| Crystal | Case | Functional | Remark | Quadrupole coupling C_Q of ¹⁷O [MHz] | Field-gradient asymmetry η |
|---|---|---|---|---|---|
| amorphous InGaZnO₄ generated with a cooling rate of 3 K/ps | O atom (bonded to 2 Ga and 1 Zn; 3.02 Å from the defect) at an O vacancy holding one H (charge -1; as H on metal; the missing O was bonded to 1 Ga and 3 Zn; nearest metals Zn at 2.0 Å, Ga at 2.0 Å, In at 2.1 Å, Zn at 2.8 Å and Ga at 2.9 Å) | r²SCAN | such values missed their lab check; a learned potential made the glass; metals trap two of the electrons, and in HSE06 such forms are almost never as stable as charge +1 | 4.77 | 0.09 |